Simulation summary

With r2SCAN, we obtain for germanium replacing lanthanum paired with the oxygen self-interstitial (Ge$_{\mathrm{La}}$–O$_{\mathrm{i}}$) in A-La$_2$O$_3$ (-1 charge state, on the oxygen site with 4 lanthanum neighbors between 2.37 and 2.45 Å) (remark: such values missed their lab check, which had only other elements) an initial-state La 3d core-level shift (CLS) in binding energy vs. pristine bulk, mean over 3 atoms 3.1 Å from the defect centre of -0.09 eV, a La 3d E$_B$(defective) − E$_B$(pristine) in the initial-state picture for an atom 4.6 Å from the defect centre of 0.18 eV, an initial-state La 3d core-level shift (CLS) in binding energy vs. pristine bulk, mean over 2 atoms 4.7 Å from the defect centre of 0.11 eV, a La 3d E$_B$(defective) − E$_B$(pristine) in the initial-state picture for an atom 5.0 Å from the defect centre of -0.07 eV and an initial-state La 3d core-level shift (CLS) in binding energy vs. pristine bulk, mean over 3 atoms 6.2 Å from the defect centre of -0.48 eV.